Crystal & Case & Theory & Remark & Average initial-state O 1s core-level binding energy shift relative to the same atoms in the defect-free structure [eV] \\
\hline
amorphous InGaZnO4 & 11 O atoms (those within 4 Å of the defect) at an O vacancy (charge 0; the missing O was bonded to 2 Ga and 1 Zn; nearest metals Ga at 1.3 Å, Zn at 1.9 Å, Ga at 2.5 Å, Ga at 3.1 Å and Zn at 3.4 Å) & DFT-r2SCAN & not checked against measurements; a learned potential made the glass & 0.04 \\